Compound  Space group  Theory  Result
Cs$_{2}$RbKI$_{4}$  P2/m  r²SCAN shifted to the HSE06 gap with spin–orbit coupling  direct absorption edge (α = 1 μm⁻¹) 4.67 eV; calculated blueshift of the absorption onset from the bandgap 0.05 eV; direct absorption edge (α = 10 μm⁻¹) 5.33 eV; α at 589 nm (direct transitions only) 0.00 per μm; theoretical maximum power conversion efficiency of a 0.5 μm thick solar cell from direct absorption 0.0 %
CaZn$_{10}$Al$_{2}$  Fmmm  DFT (r2SCAN)  bare Drude plasma energy 5.48 eV; minimum unscreened plasma energy over polarizations 4.90 eV; lowest plasmon frequency 12.47 eV; negative of the ratio of the real to the imaginary part of the permittivity at 633 nm 0.56; α$_{s}$ (opaque sample) 25 %; light transmittance τ$_{v}$ of a 10 nm layer 10 %
Rb$_{2}$BaCd$_{2}$Se$_{4}$  C2/m  r²SCAN+rVV10 shifted to the HSE06 gap  index of refraction at 589 nm along a principal axis tilted 16° from a 2.35; refractive index n$_{b}$ at 589 nm 2.37; refractive index at 37° from [001] at a wavelength of 589 nm 2.38
Tl$_{2}$GeS$_{3}$  P$\bar{1}$  r²SCAN+rVV10  principal EFG component V$_{zz}$ at the Ge site -6.90 ×10²¹ V/m²; η$_{Q}$(Ge) 0.97; magnitude of e²qQ/h at the Ge site 32.7 MHz; highest Ge NQR frequency 5.01 MHz
Mg$_{3}$Zr  P4/nmm  DFT (r2SCAN)  density of states at the Fermi energy 0.55 per eV per atom
Cu2ZnIn2S5  Cm  r²SCAN shifted to the HSE06 gap  calculated blueshift of the absorption onset from the bandgap 0.10 eV; direct absorption edge (α = 10 μm⁻¹) 2.57 eV; α at 589 nm (direct transitions only) 6.3 per μm; theoretical maximum power conversion efficiency of a 0.5 μm thick solar cell from direct absorption 29.8 %
CaCu$_{5}$In$_{2}$  Immm  DFT (r2SCAN)  absorption cross section per unit volume of a small sphere in water from 400 to 700 nm 25 μm²/μm³; absorption cross section per unit volume of a small sphere in water from 700 to 1350 nm 2.4 μm²/μm³
Ta2FeSi2  C2/m  DFT (r2SCAN)  absolute value of the spin moment μ$_{S}$ at the Fe site (SOC included) 0.76 Bohr magnetons
InSn$_{3}$  Immm  DFT (r2SCAN)  optical dielectric constant (real part, 633 nm) -40; dielectric loss factor ε″ at 633 nm wavelength 32
Na$_{3}$Li$_{3}$HgCl$_{8}$  R$\bar{3}$m  r²SCAN shifted to the HSE06 gap  n$_{o}$(589 nm) 1.76; real part of the refractive index for E ∥ c at 589 nm 1.74
NaPb2Cl5  Cmcm  r²SCAN+rVV10  E_above_hull 97 meV atom⁻¹; atomisation energy per atom 3.28 eV per atom; density 3.85 g cm⁻³; ΔE$_{f}$ with SOC -1.460 eV per atom
C4H20N18O2  P-1  hybrid DFT (HSE06)  calculated direct band gap 5.61 eV; calculated fundamental gap including spin–orbit effects 5.52 eV